At the ωB97M(2) with measured sublimation enthalpies level, the reaction Ru(dmpd)2(g) + 13 O3(g) → Ru(s) + 14 CO2(g) + 11 H2O(g) (dmpd: 2,4-dimethylpentadienyl) (remark: the same calculation in ωB97M-V missed its lab check) shows a reaction enthalpy at 298 K of -108.26 eV. According to ωB97M(2) with measured sublimation enthalpies and rev-vdW-DF2's formation energy of the solid, 5 Ti(CH3CH(CH3)O)4 + 3 SiH3N(CH3)2 → Ti5Si3 + 20 CH3C(CH3)O + 3 CH3NCH2 + 16 H2 (Ti5Si3 solid, all other species gaseous) (remark: the same calculation in ωB97M-V missed its lab check) has a reaction enthalpy at 298 K of 29.68 eV. According to ωB97M-V with measured sublimation enthalpies and rev-vdW-DF2's formation energy of the solid, the reaction Ni(CH2CHCH2)2(g) + SiH2I2(g) → NiSi(s) + 3 C2H2(g) + 3 H2(g) + I2(g) (remark: this method missed its lab check) has a reaction enthalpy at 298 K of 5.06 eV. According to ωB97M-V with measured sublimation enthalpies, the reaction Ir(CH2CHCH2)(CO)3(g) + 7/4 O2(g) → Ir(s) + CH2CCH2(g) + 3 CO2(g) + 1/2 H2O(g) (remark: this method missed its lab check) has a reaction enthalpy at 298 K of -7.63 eV. According to ωB97M(2) with measured sublimation enthalpies and rev-vdW-DF2's formation energy of the solid, the reaction 2 Ni(PF3)4(g) + 27 [Al(CH3)2Cl]2(g) + 57/2 H2(g) → Ni2Al3(s) + 24 Al(CH3)2F(g) + 27 Al(CH3)Cl2(g) + 33 CH4(g) + 8 PH3(g) (remark: the same calculation in ωB97M-V missed its lab check) has a reaction enthalpy at 298 K of 1.98 eV. At the ωB97M-V with measured sublimation enthalpies level, the reaction W((CH3)3CN)2(N(CH3)2)2(g) + 4 N2H4(g) → W(s) + 12 HCN(g) + 17 H2(g) (remark: this method missed its lab check) shows a reaction enthalpy at 298 K of 15.55 eV. According to ωB97M(2) with measured sublimation enthalpies, the reaction Co(acac)2(g) + CH3CH2OH(g) → Co(s) + CH3CHO(g) + 4 C2H4(g) + 2 CO2(g) (acac: acetylacetonate) (remark: the same calculation in ωB97M-V missed its lab check) has a reaction enthalpy at 298 K of 2.79 eV. According to ωB97M(2) with measured sublimation enthalpies and rev-vdW-DF2's formation energy of the solid, the reaction Ti(N(CH3)2)2Cl2(g) + 2 SiHCl3(g) + 2 H2(g) → TiSi2(s) + 2 CH3NCH2(g) + 8 HCl(g) (remark: the same calculation in ωB97M-V missed its lab check) has a reaction enthalpy at 298 K of 8.20 eV. According to ωB97M-V with measured sublimation enthalpies and rev-vdW-DF2's formation energy of the solid, the reaction 1/2 [ScI3]2(g) + 4 SiHCl3(g) → ScSi(s) + 3 SiCl3I(g) + 1/2 H2(g) + 3 HCl(g) (remark: this method missed its lab check) has a reaction enthalpy at 298 K of 3.52 eV. According to ωB97M(2) with measured sublimation enthalpies, the process that consumes Rh(CH2CHCH2)(CO)2(g) and 8 H2O(g) and evolves 5 CO2(g) and 21/2 H2(g) per atom of solid rhodium deposited (remark: the same calculation in ωB97M-V missed its lab check) has a reaction enthalpy at 298 K of 1.86 eV. At the CCSD(T) with measured sublimation enthalpies and rev-vdW-DF2's formation energy of the solid level, the reaction MoF5(g) + 17/4 SiH4(g) → MoSi2(s) + 1/4 SiF4(g) + 2 SiF2(g) + 17/2 H2(g) shows a reaction enthalpy at 298 K of -6.64 eV. At the CCSD(T) with measured sublimation enthalpies level, deposition of solid Ni from gaseous Ni(CH2CHCH2)2 and O3 by Ni(CH2CHCH2)2 + 17 O3 → Ni + 6 CO2 + 17 O2 + 5 H2O, with all other species gaseous shows a reaction enthalpy at 298 K of -65.17 eV. At the CCSD(T) with measured sublimation enthalpies level, the reaction 1/2 [Cu(Me-amd)]2(g) + 1/4 O3(g) → Cu(s) + 3/4 HMe-amd(g) + 1/4 CH3NC(CH3)NCO(g) + 1/4 O2(g) (HMe-amd: N,N'-dimethylacetamidine, Me-amd: N,N'-dimethylacetamidinate) shows a reaction enthalpy at 298 K of -0.74 eV. At the CCSD(T) with measured sublimation enthalpies level, the reaction MoCp(CO)2(NO)(g) + 11/16 CH3CH2OH(g) → Mo(s) + 7/8 CpH(g) + 1/8 CH2CHCCH(g) + 11/16 CH3CHO(g) + 3/2 CO2(g) + 5/8 HCN(g) + 3/16 N2(g) shows a reaction enthalpy at 298 K of -0.91 eV.